SnAuLaSr (space group No. 216), 119Sn Mössbauer parameters by r²SCAN → Sn IS vs. CaSnO3 or SnO2 1.99 mm/s, quadrupole splitting (QS) at the Sn site 0.00 mm/s
orthorhombic Ni4B3 by r²SCAN → bulk resistivity times mean free path along the axis where the product is largest 22.6 ×10⁻¹⁶ Ω m²
HfPd2Zn2 (space group C2/c) by r²SCAN → width of the photon-energy range with hyperbolic dispersion 0.00 eV, average interband dielectric loss factor ε″ over the 800–2500 nm band 38
ZrHf4Mg2 (space group No. 65) by r²SCAN → EFG Vzz (Mg) -0.81 ×10²¹ V/m², electric field gradient asymmetry η at the magnesium nucleus 0.98, absolute value of eQV_zz/h at the magnesium nucleus 3.90 MHz, position of the highest-frequency peak in the magnesium NQR spectrum 1.04 MHz, EFG Vzz (Zr) -3.44 ×10²¹ V/m², electric field gradient asymmetry η at the zirconium nucleus 0.15